DFT results

r2SCAN meta-GGA predicts that Ta4NbVN6 in P-6, hexagonal has a unit-cell edge length a of 5.165 angstrom and a unit-cell edge length c of 5.737 angstrom.
rev-vdW-DF2 gives a neutral Te-on-S antisite (site 1 of 4) in HfSnS2Te2 in P3m1 (36-atom cell) a mean density of states in a window of roughly ±0.4 eV centred on E_F of 0.348 states/eV per atom.
DFT (PBEsol) predicts that a neutral Cu-on-Ag antisite in AgCuAsO4 in I-4 (28-atom cell) (remark: doubtful: the moment doesn't fit the electron count, so bands are partly filled on this k-mesh) has a net μ_spin per cell of 3.778 μB and a maximum atom-resolved spin moment of 0.489 μB.
DFT (PBEsol) predicts that a film with its surfaces parallel to the (100) planes of LaIrAl3 (thickness t ≈ 9 Å) (remark: doubtful) has a mean density of states in a window of roughly ±0.2 eV centred on E_F of 0.645 states/eV per atom.
LDA+U gives NiTi2O5 in Cmcm a maximum atom-resolved spin moment of 1.699 μB.
r2SCAN meta-GGA gives a neutral vacancy on the ruthenium sublattice (next to 6 Hf and 2 Nb) in Hf5NbRu6 in Immm, orthorhombic (24 atoms per supercell) a mean outward NN displacement Δr around the defect of -0.051 angstrom and a maximum change in position of a host atom of 0.076 angstrom.
r2SCAN meta-GGA gives a (001)-oriented KFeCl4 surface in P21/c, monoclinic (9.7-Å-thick slab) a maximum atom-resolved spin moment of 3.900 μB.
HSE06 hybrid DFT predicts that BaSrTlInI6 in R3, rhombohedral has a calculated band gap E_g of 3.79 eV.
TM gives tin incorporated on the indium sublattice in a sheet of InS (substitution level 1/18) (remark: doubtful) an electron work function of 4.46 eV.
DFT (PBEsol) gives Mo4Pt3Ag in Cmm2, orthorhombic a mean density of states in a window of roughly ±0.4 eV centred on E_F of 0.679 states/eV per atom.
r2SCAN+D3(BJ) predicts that Ta substituting for W (site 2 of 2) in Nb2W2S7Te in P3m1 (1 in 6) has a unit-cell edge length a of 3.294 angstrom, a unit-cell edge length c of 24.97 angstrom, an avg. dopant–NN distance (6 neighbors) of 2.463 angstrom and a lattice volume change on a per-atom basis of 0.565 %.
r2SCAN meta-GGA predicts that a film with its surfaces parallel to the (110) planes of CoFe (thickness t ≈ 8 Å) has a net spin moment of 2.33 μB/atom.
SCAN+rVV10 gives ScTi2Sb in Cmcm (remark: doubtful: it includes the strain energy of another functional's geometry) a ΔE_f of -0.63 eV/atom.
r2SCAN meta-GGA gives the (110) surface of MgPd5Al4 in P4/mmm (6.4 Å film) a surface energy γ of 1.33 J/m2.
r2SCAN meta-GGA gives a (110)-oriented Pt3AgGa2 surface in P4/mmm, tetragonal (8.1-Å-thick slab) a surface energy γ of 1.18 J/m2.
DFT (PBEsol) predicts that NbW4Mo2 in Fmm2, orthorhombic has a bulk elastic modulus of 288 GPa.
DFT (PBEsol) gives a film with its surfaces parallel to the (100) planes of Sr2Pd2Ga (thickness: approx. 10 Å, indexing: ordered cell, substitution: Ba for outermost Sr) a mean density of states in a window of roughly ±0.2 eV centred on E_F of 0.580 states/eV per atom.
DFT (PBEsol) predicts that a neutral O vacancy in AgCu3V4O12 in Im-3 (40-atom cell) has a mean density of states in a window of roughly ±0.4 eV centred on E_F of 0.361 states/eV per atom, a spin polarization P close to the Fermi level of 22.29 %, a net μ_spin per cell of 1.739 μB and a maximum atom-resolved spin moment of 0.391 μB.
DFT (PBEsol) predicts that Ge substituting for Si in Co2PdSi2 in P4/mbm (1 in 12) has a substitution energy E_sub of 0.90 eV.
r2SCAN meta-GGA gives Ta2MoCo9 in P4/mmm, tetragonal a mean density of states in a window of roughly ±0.4 eV centred on E_F of 0.784 states/eV per atom.
r2SCAN meta-GGA predicts that palladium incorporated on the indium sublattice in InN in F-43m, cubic (substitution level 1/16) has a net μ_spin per cell of 2.926 μB and a maximum atom-resolved spin moment of 1.185 μB.
HSE06 hybrid DFT gives a (001)-oriented Nb4CrN5 surface in I4/m, tetragonal (8.6-Å-thick slab) a mean density of states in a window of roughly ±0.2 eV centred on E_F of 0.235 states/eV per atom, a spin polarization P close to the Fermi level of -6.05 % and a maximum atom-resolved spin moment of 3.285 μB.
HSE06 hybrid DFT predicts that Co2Se3 in R-3c, rhombohedral has a calculated band gap E_g of 0.00 eV.
PET-OMat-S+D3(BJ) (machine-learned potential) predicts that a (010)-oriented TiSi3C4 surface in Cm, monoclinic (7.8-Å-thick slab) has a surface energy γ of 2.49 J/m2.